Relaxed structures from a DFT study of Cu(acac)2 adsorbed on Al-terminated θ-CuAl2(001) precovered with 1.6 CH3CH(CH2)CH3 per nm²

They can include metastable forms and reference structures, such as a clean host or a free molecule. Learned potentials proposed many of the starting structures, and made any amorphous part.

A slab (Al80C22Cu31H41O4), relaxed in rev-vdW-DF2 with the first 60 atoms held:
178
Lattice="13.5152 0 0 0 13.5152 0 0 0 25" pbc="T T F"
Al 2.275 0.068 6
Al 5.474 0.428 6
Al 13.447 2.275 6
Al 3.131 2.635 6
Al 7.681 2.771 6
Al 10.88 3.131 6
Al 5.338 4.978 6
Al 8.537 5.338 6
Al 13.087 5.474 6
Al 2.771 5.834 6
Al 10.744 7.681 6
Al 0.428 8.041 6
Al 4.978 8.177 6
Al 8.177 8.537 6
Al 2.635 10.384 6
Al 5.834 10.744 6
Al 10.384 10.88 6
Al 0.068 11.24 6
Al 8.041 13.087 6
Al 11.24 13.447 6
Cu 0 0 7.218
Cu 9.461 1.352 7.218
Cu 5.406 2.703 7.218
Cu 1.352 4.055 7.218
Cu 10.812 5.406 7.218
Cu 6.758 6.758 7.218
Cu 2.703 8.109 7.218
Cu 12.164 9.461 7.218
Cu 8.109 10.812 7.218
Cu 4.055 12.164 7.218
Al 3.987 0.924 8.435
Al 7.186 1.284 8.435
Al 11.736 1.419 8.435
Al 1.419 1.779 8.435
Al 9.393 3.627 8.435
Al 12.591 3.987 8.435
Al 3.627 4.122 8.435
Al 6.826 4.482 8.435
Al 1.284 6.33 8.435
Al 4.482 6.69 8.435
Al 9.033 6.826 8.435
Al 12.232 7.186 8.435
Al 6.69 9.033 8.435
Al 9.889 9.393 8.435
Al 0.924 9.529 8.435
Al 4.122 9.889 8.435
Al 12.096 11.736 8.435
Al 1.779 12.096 8.435
Al 6.33 12.232 8.435
Al 9.529 12.591 8.435
Cu 0 0 9.653
Cu 9.461 1.352 9.653
Cu 5.406 2.703 9.653
Cu 1.352 4.055 9.653
Cu 10.812 5.406 9.653
Cu 6.758 6.758 9.653
Cu 2.703 8.109 9.653
Cu 12.164 9.461 9.653
Cu 8.109 10.812 9.653
Cu 4.055 12.164 9.653
Al 2.296 0.144 10.795
Al 13.467 2.283 10.818
Al 10.933 3.126 10.756
Al 8.533 5.313 10.806
Al 10.725 7.688 10.816
Al 0.433 7.979 10.757
Al 5.001 8.174 10.784
Al 2.585 10.413 10.792
Al 5.861 10.72 10.764
Al 10.411 10.913 10.786
Al 8.062 13.071 10.834
Al 11.266 13.452 10.842
Al 5.51 0.418 10.861
Al 3.153 2.725 10.905
Al 7.693 2.743 10.858
Al 5.318 5.007 10.89
Al 13.113 5.428 10.895
Al 2.803 5.83 10.85
Al 8.144 8.531 10.882
Al 0.015 11.274 10.894
Cu 9.491 1.336 12.13
Cu 5.394 2.681 12.081
Cu 1.338 4.056 12.145
Cu 10.903 5.412 12.14
Cu 2.777 8.141 12.065
Cu 12.19 9.477 12.114
Cu 8.138 10.759 12.128
Cu 4.071 12.192 12.115
Cu 6.742 6.775 12.178
Cu 13.489 13.509 12.167
Al 11.826 1.699 12.998
Al 12.473 7.189 13.033
Al 9.943 9.322 13.043
Al 0.976 9.525 13.016
Al 4.405 9.925 12.966
Al 1.788 12.043 13.048
Al 6.424 12.259 13.031
Al 9.768 12.503 13.014
Al 1.51 1.727 13.084
Al 9.489 3.63 13.074
Al 6.987 4.495 13.106
Al 9.095 6.816 13.067
Al 1.484 6.348 13.207
Al 4.006 0.844 13.313
Al 7.33 1.229 13.317
Al 4.703 7.314 13.441
Al 12.306 11.632 13.537
Al 12.698 4.239 13.558
Al 7.023 8.998 13.593
Al 3.168 3.96 13.818
Cu 5.628 2.84 14.38
O 2.713 5.68 14.465
O 4.671 0.725 15.025
C 3.706 6.589 15.124
H 2.342 8.311 15.148
O 7.351 1.59 15.165
O 4.042 3.596 15.396
C 12.954 4.54 15.544
H 9.474 9.362 15.451
C 12.605 11.329 15.52
H 12.35 0.569 15.565
C 7.389 8.769 15.578
H 13.046 10.318 15.612
H 10.262 3.904 15.659
H 0.397 5.076 15.669
H 11.473 6.122 15.67
H 7.393 7.672 15.728
H 8.075 11.435 15.686
H 0.844 12.575 15.707
C 2.928 7.689 15.844
H 3.688 11.875 15.763
H 13.107 3.542 16.002
H 11.598 11.26 15.979
C 4.991 0.015 16.065
C 4.484 5.839 16.135
H 6.493 9.143 16.113
C 8.646 9.392 16.203
C 7.322 0.914 16.289
C 4.578 4.506 16.291
C 11.841 5.284 16.301
C 13.45 12.34 16.304
H 3.63 8.355 16.371
C 12.694 0.138 16.522
H 9.426 0.651 16.489
C 10.653 4.362 16.585
H 2.242 7.245 16.588
C 8.423 10.859 16.56
C 3.949 12.586 16.57
C 6.231 0.148 16.708
H 3.027 13.141 16.806
H 4.988 6.46 16.88
H 9.346 11.329 16.936
H 13.323 0.894 17.02
C 8.576 1.001 17.099
H 6.152 3.248 17.063
H 9.821 4.901 17.066
H 9.37 7.556 17.13
H 11.805 13.482 17.152
H 8.786 2.055 17.346
H 10.963 3.538 17.251
H 7.651 10.943 17.345
C 5.298 3.846 17.425
H 13.175 6.614 17.404
C 9.15 8.598 17.411
H 1.012 10.856 17.492
H 4.279 12.026 17.453
C 12.364 5.897 17.606
C 0.402 11.761 17.644
H 6.36 13.101 17.632
H 10.069 9.04 17.831
H 8.523 0.412 18.023
H 4.624 3.155 17.956
H 5.678 4.591 18.136
H 11.568 6.428 18.154
H 8.384 8.577 18.206
H 1 12.488 18.219
H 12.768 5.11 18.265
H 13.049 11.478 18.262

A slab (Al80C12Cu30H27), relaxed in rev-vdW-DF2 with the first 60 atoms held:
149
Lattice="13.5152 0 0 0 13.5152 0 0 0 25" pbc="T T F"
Al 2.275 0.068 6
Al 5.474 0.428 6
Al 13.447 2.275 6
Al 3.131 2.635 6
Al 7.681 2.771 6
Al 10.88 3.131 6
Al 5.338 4.978 6
Al 8.537 5.338 6
Al 13.087 5.474 6
Al 2.771 5.834 6
Al 10.744 7.681 6
Al 0.428 8.041 6
Al 4.978 8.177 6
Al 8.177 8.537 6
Al 2.635 10.384 6
Al 5.834 10.744 6
Al 10.384 10.88 6
Al 0.068 11.24 6
Al 8.041 13.087 6
Al 11.24 13.447 6
Cu 0 0 7.218
Cu 9.461 1.352 7.218
Cu 5.406 2.703 7.218
Cu 1.352 4.055 7.218
Cu 10.812 5.406 7.218
Cu 6.758 6.758 7.218
Cu 2.703 8.109 7.218
Cu 12.164 9.461 7.218
Cu 8.109 10.812 7.218
Cu 4.055 12.164 7.218
Al 3.987 0.924 8.435
Al 7.186 1.284 8.435
Al 11.736 1.419 8.435
Al 1.419 1.779 8.435
Al 9.393 3.627 8.435
Al 12.591 3.987 8.435
Al 3.627 4.122 8.435
Al 6.826 4.482 8.435
Al 1.284 6.33 8.435
Al 4.482 6.69 8.435
Al 9.033 6.826 8.435
Al 12.232 7.186 8.435
Al 6.69 9.033 8.435
Al 9.889 9.393 8.435
Al 0.924 9.529 8.435
Al 4.122 9.889 8.435
Al 12.096 11.736 8.435
Al 1.779 12.096 8.435
Al 6.33 12.232 8.435
Al 9.529 12.591 8.435
Cu 0 0 9.653
Cu 9.461 1.352 9.653
Cu 5.406 2.703 9.653
Cu 1.352 4.055 9.653
Cu 10.812 5.406 9.653
Cu 6.758 6.758 9.653
Cu 2.703 8.109 9.653
Cu 12.164 9.461 9.653
Cu 8.109 10.812 9.653
Cu 4.055 12.164 9.653
Al 2.273 0.09 10.802
Al 5.505 0.418 10.808
Al 13.433 2.291 10.802
Al 3.123 2.625 10.823
Al 7.693 2.78 10.811
Al 10.915 3.129 10.776
Al 5.343 4.991 10.83
Al 8.542 5.32 10.812
Al 2.802 5.826 10.801
Al 10.688 7.707 10.773
Al 0.408 7.982 10.768
Al 5.012 8.196 10.781
Al 2.604 10.401 10.823
Al 5.845 10.717 10.778
Al 10.407 10.921 10.763
Al 8.056 13.074 10.849
Al 11.259 13.445 10.82
Al 13.077 5.419 10.897
Al 8.131 8.562 10.896
Al 0.03 11.267 10.883
Cu 9.476 1.321 12.128
Cu 5.406 2.707 12.136
Cu 1.331 4.062 12.145
Cu 10.849 5.385 12.136
Cu 2.746 8.13 12.109
Cu 12.179 9.5 12.111
Cu 8.114 10.804 12.138
Cu 4.056 12.144 12.12
Cu 6.784 6.785 12.152
Cu 13.48 13.505 12.154
Al 11.801 1.663 13
Al 1.251 6.398 13.037
Al 9.112 6.897 13.03
Al 0.965 9.55 13.038
Al 4.416 9.801 12.994
Al 9.794 12.498 12.999
Al 3.922 0.925 13.069
Al 7.175 1.219 13.077
Al 1.429 1.779 13.089
Al 9.415 3.599 13.079
Al 3.64 4.211 13.072
Al 6.928 4.459 13.071
Al 4.511 6.698 13.098
Al 12.255 7.225 13.053
Al 9.939 9.409 13.065
Al 1.781 12.065 13.071
Al 6.333 12.24 13.078
Al 12.669 4.203 13.543
Al 6.974 8.974 13.566
Al 12.33 11.642 13.552
H 9.379 9.705 15.364
H 12.696 0.624 15.494
C 12.928 4.584 15.514
H 11.766 6.416 15.543
C 7.412 8.796 15.539
C 12.602 11.368 15.538
H 7.69 11.555 15.523
H 10.155 4.492 15.559
H 0.45 4.953 15.617
H 7.612 7.72 15.701
H 12.922 10.315 15.657
H 0.982 12.4 15.693
H 12.906 3.604 16.03
H 11.597 11.431 16.001
H 6.478 9.015 16.092
C 8.555 9.638 16.124
C 11.958 5.546 16.215
C 0.048 12.295 16.292
C 8.113 11.071 16.419
C 12.969 0.179 16.466
C 10.611 4.876 16.489
H 8.955 11.69 16.768
H 9.891 5.572 16.947
H 0.161 0.863 16.961
H 12.053 0.134 17.08
H 9.571 7.987 17.121
H 10.74 4.019 17.171
H 7.336 11.078 17.201
H 13.493 6.65 17.306
C 9.183 8.989 17.36
C 12.554 6.113 17.509
H 0.931 10.724 17.526
C 0.451 11.707 17.649
H 10.017 9.594 17.753
H 11.859 6.812 18.001
H 12.778 5.299 18.217
H 8.433 8.878 18.16
H 1.152 12.367 18.183
H 13.077 11.569 18.286
